First-principles data

| Compound | Symmetry | Theory | Result |
|---|---|---|---|
| rhombohedral Sc3SbSe2Te4 | R3m | SevenNet-l3i5+D3(BJ) (machine-learned potential) | average volume per atom 27 Å³/atom |
| GaP3 | R-3m | PBEsol | phonon contribution to the basal-plane electrical resistivity at 300 K 66.71 μΩ cm; phonon contribution to the c-axis resistivity at 300 K 74.80 μΩ cm; EPC constant λ 0.433; electron mean free path at 300 K 5.889 nm |
| trigonal Pb3SrNb2O9 | P-3m1 | AM05 | electron band mass 0.51 m₀ |
| tetragonal NaBiW2O8 | I-4 | HSE06+BSE | E_B of the lowest-lying direct exciton 0.824 eV; photon energy of the first optically allowed exciton resonance 3.928 eV; refractive index at 589 nm including excitonic effects 2.307 |